Simulation summary

At the HSEsol, of the electrons alone, at long wavelengths level, monoclinic Cd3MgSi4P8 (Cc) shows a refractive index n of 2.941 and an optical anisotropy Δn of 0.046. According to HSE06, of the electrons alone, at long wavelengths, triclinic Nb8TiZr7O24N8 (P1) has a refractive index n of 2.561 and an optical anisotropy Δn of 0.105. At the r²SCAN0, of the electrons alone, at long wavelengths level, monoclinic yttrium tungstate (C2/c) shows a refractive index n of 1.715 and an optical anisotropy Δn of 0.039. At the HSE06, on the structure from r²SCAN+U, of the electrons alone, at long wavelengths level, triclinic Ti6O11 (P1) shows a refractive index n of 2.574 and an optical anisotropy Δn of 0.574. At the HSE06, on the structure from r²SCAN+U, of the electrons alone, at long wavelengths level, monoclinic Ti4Cu5Na10GeO20 (C2/m) shows a refractive index n of 1.986 and an optical anisotropy Δn of 0.426. According to r²SCAN+U, of the electrons alone, at long wavelengths, rhombohedral V2TiO7 (R-3) has a refractive index n of 2.179 and an optical anisotropy Δn of 0.004. At the r²SCAN, of the electrons alone, at long wavelengths level, Sn7Te3S10Cl8 (P1) shows a refractive index n of 2.459 and an optical anisotropy Δn of 0.762. According to HSE06, of the electrons alone, at long wavelengths, orthorhombic Ti2HfO6 (Pbcn) has a refractive index n of 2.269 and an optical anisotropy Δn of 0.169.